DFT results

[DFT (r2SCAN)] CuSeO4 in P21/m: C11 = 142 GPa, C12 = 47.3 GPa, C13 = 54.6 GPa, C22 = 74.6 GPa, C23 = 40.9 GPa, C33 = 92.2 GPa
[DFT (r2SCAN)] VW₅Mo₂ in I4/mmm: atomic volume = 15.5 Å³/atom